{"formula": "PdMnTe", "sg": "R3m, no. 160", "case": "substitutional vanadium impurity at the Mn site, 1 out of 8", "xc": "PBEsol", "mean density of states in a window of roughly ±0.4 eV centred on E_F [states/eV per atom]": 0.401, "spin polarization near E_F [%]": -53.04, "net μ_spin per cell [μB]": 1.819, "largest local spin magnetic moment μ_spin [μB]": 4.191}
{"formula": "MgZn7S8", "sg": "P3m1", "case": "neutral Zn vacancy (site 1 of 3), 32-atom cell, from the pure elements", "xc": "r2SCAN", "E_f [eV]": 4.7}
{"formula": "Pd4Zr3P4", "sg": "Immm, no. 71", "case": "S_P defect (8-fold site), 1 out of 12", "xc": "PBEsol", "energy of substitution [eV]": 0.2}
{"formula": "IrCo2AlY2", "sg": "C2/m, no. 12", "xc": "LDA", "mean density of states in a window of roughly ±0.4 eV centred on E_F [states/eV per atom]": 1.062}
{"formula": "SnGe3O8", "sg": "Pmmm, no. 47", "xc": "M06-2X", "computed largest gap near E_F [eV]": 7.630, "computed gap between the highest occupied and lowest unoccupied levels [eV]": 7.630}
{"formula": "Pd8Au", "sg": "I4/mmm", "case": "neutral Pd vacancy (next to 2 Au and 10 Pd), 27-atom cell, Au-rich", "xc": "MACE-MPA-0 (machine-learned potential)", "E_f [eV]": 1.1}
{"formula": "In3Se2S", "sg": "C2/m, no. 12", "case": "I_S defect, 1 out of 6", "xc": "r2SCAN+rVV10+SOC", "remark": "doubtful: it includes the strain energy of another functional's geometry", "energy of substitution [eV]": 1.0}
{"formula": "sodium yttrium diphosphate", "sg": "P21, no. 4", "case": "Ca_Na defect, 1 out of 4", "xc": "r2SCAN", "remark": "doubtful: it includes the strain energy of another functional's geometry", "energy of substitution [eV]": 1.2}
{"formula": "VNb2HfN4", "sg": "P3m1, no. 156", "case": "(11-20) surface, film 5.9 angstroms in thickness", "xc": "HSE06", "mean density of states in a window of roughly ±0.2 eV centred on E_F [states/eV per atom]": 0.218, "spin polarization near E_F [%]": -16.46, "largest local spin magnetic moment μ_spin [μB]": 1.148}
{"formula": "TiScLa2O6", "sg": "P21/c, no. 14", "case": "(010) surface, film 5.7 angstroms in thickness", "xc": "r2SCAN+D3(BJ)-ATM", "remark": "doubtful: the result may have an error that comes from the set-up or the analysis", "largest local spin magnetic moment μ_spin [μB]": 0.508}
{"formula": "Zn5MgNi4Sr2", "sg": "Cmmm, no. 65", "xc": "r2SCAN", "average distance from Mg to its 8 nearest neighbors [angstrom]": 2.694}
{"formula": "TaW7", "sg": "P4/mmm", "case": "Nb substituting for Ta, 1 in 4", "xc": "HSE06", "energy of substitution [eV]": 0.1}
{"formula": "Fr3OI", "sg": "P63/mmc, no. 194", "case": "(10-10) surface, film 14.1 angstroms in thickness", "xc": "r2SCAN", "EA [eV]": 1.5}
{"formula": "CsLiSe", "sg": "P21/m", "xc": "HSE06", "a-axis lattice constant [angstrom]": 5.374, "unit cell dimension b [angstrom]": 5.401, "cell length c [angstrom]": 8.552, "D_calc [g/cm^3]": 3.084, "average nearest-neighbor distance [angstrom]": 2.756, "average distance from Se to its 2 nearest neighbors [angstrom]": 2.336}
{"formula": "Ta3Nb4Rh", "sg": "P4/mmm", "case": "(110) surface, 6.9 Å film", "xc": "PBEsol", "mean density of states in a window of roughly ±0.2 eV centred on E_F [states/eV per atom]": 1.297}
{"formula": "Ru2SrBa3O9", "sg": "P-3m1, no. 164", "xc": "PBEsol", "mean density of states in a window of roughly ±0.4 eV centred on E_F [states/eV per atom]": 0.598, "largest local spin magnetic moment μ_spin [μB]": 0.000}